Task: estimate the PBE result for cubic PbTiO3 (Pm-3m) (at 12 GPa).
Answer: calculated bandgap energy 1.59 eV

Task: estimate the PBE result for Ti4NiCu3Al4 (Pm) ((001) biaxial strain, ε∥ = +1.5%, ε⊥ = 0).
Answer: calculated bandgap energy 0.00 eV

Task: estimate the revPBE result for Zn7Cu3 (C2) (at the lattice parameters of Au7Cu3).
Answer: calculated bandgap energy 0.00 eV

Q: What does PW91 give for Pt2CuIn (P4/mmm) (-1% uniaxial strain along [100])?
A: The calculated bandgap energy is 0.00 eV.

Task: estimate the PBEsol0 result for Li2CuCl3 (P-3m1) (at p = 9 GPa).
Answer: calculated bandgap energy 5.89 eV

Task: estimate the PBE+D3 result for a two-dimensional (2D) nanosheet of Bi3SbS3Te3 (in-plane εxx = εyy = +1%).
Answer: calculated bandgap energy 0.77 eV

Task: estimate the PBE result for vanadium(II) fluoride (P42/mnm) (biaxially strained by +0.5% in the (001) plane).
Answer: calculated bandgap energy 0.76 eV

Task: estimate the PBEsol result for Ga2NP (R3m) (at the lattice parameters of Al2NP).
Answer: calculated bandgap energy 0.00 eV